Simulation summary

## hexagonal BN (space group P63mc, no. 186), wurtzite, uniaxial tension along [2-1-10], all other stress components relaxed
RPBE results
remark: not checked against measurements; in r2SCAN an instability sets in before the peak
critical engineering strain εc at peak tensile stress: 22.5 %

## tetragonal Pt2Si (space group I4/mmm, no. 139), under uniaxial tension along [100], all other stress components relaxed
DFT-r2SCAN results
remark: not checked against measurements; the crystal gives way abruptly
critical engineering strain εc at peak tensile stress: 9.7 %

## orthorhombic HfSi2 (space group Cmcm, no. 63), C49 structure, axes c < a < b, in tension along [100], other stresses relaxed
DFT-PBEsol results
remark: not checked against measurements; in r2SCAN an instability sets in before the peak
critical engineering strain εc at peak tensile stress: 20 %

## hexagonal MoP (space group P-6m2, no. 187), WC-type phase, stretched in the [0001] direction under uniaxial stress conditions
DFT-r2SCAN results
remark: not checked against measurements; in r2SCAN an instability sets in before the peak
critical engineering strain εc at peak tensile stress: 37.5 %

## cubic CuZn (space group Pm-3m, no. 221), under uniaxial tension along [111], all other stress components relaxed
RPBE results
remark: not checked against measurements; in r2SCAN an instability sets in before the peak
critical engineering strain εc at peak tensile stress: 17.5 %

## hexagonal Ti2AlC (space group P63/mmc, no. 194), MAX structure, stretched along [2-1-10] with every other stress component held at zero
DFT-r2SCAN results
remark: not checked against measurements
critical engineering strain εc at peak tensile stress: 20 %

## hexagonal BeO (space group P63mc, no. 186), wurtzite, uniaxial tension along [10-10], all other stress components relaxed
DFT-r2SCAN results
remark: not checked against measurements
critical engineering strain εc at peak tensile stress: 13.2 %